Calculated properties

With DFT (r2SCAN), we obtain for a Zr₂Mo₃C₅(20-21) slab (space group P6₃/mmc) a surface energy σ of 2.73 J m-2.

Calculations on a Pd₂Se(211) slab (space group Pnma) with DFT (r2SCAN) yield a surface energy σ of 0.55 J m-2.

With DFT (r2SCAN), we obtain for a Zn₉In(CN₂)₁₀(1-10) slab (space group P1) (remark: may be polar) a surface energy σ of 0.42 J m-2.

With r²SCAN+rVV10, we obtain for the (100) surface of orthorhombic CaHfO3 (space group Pnma) a surface energy σ of 1.70 J m-2.

Calculations on a ScPt₂In₂(010) slab (space group Pmmn) with DFT (r2SCAN) yield a surface energy σ of 1.09 J m-2.

With DFT (r2SCAN), we obtain for the (111) surface of Na7SrAl8O15N (space group P1) a surface energy σ of 1.34 J m-2.

Calculations on a Fe₂PtSi(110) slab (space group F-43m) with DFT (r2SCAN) yield a surface energy σ of 1.61 J m-2.

With DFT (r2SCAN), we obtain for the (0001) surface of Ni2Rh3Pt10Ag3 (space group P-3m1) a surface energy σ of 1.21 J m-2.

With r²SCAN+U+rVV10, we obtain for the (114) surface of CuReO4 (space group I-4) (remark: perhaps lowered by a distortion) a surface energy σ of 0.47 J m-2.

Calculations on a MoSi₂(103) slab (space group Pnma) with DFT (r2SCAN) yield a surface energy σ of 2.42 J m-2.

Calculations on a CaZnO₂(101) slab (space group Pnma) with DFT (r2SCAN) yield a surface energy σ of 1.04 J m-2.

Calculations on the (101) surface of LaMg2Zn4 (space group I4/mmm) with DFT (r2SCAN) (remark: perhaps lowered by a distortion) yield a surface energy σ of 0.88 J m-2.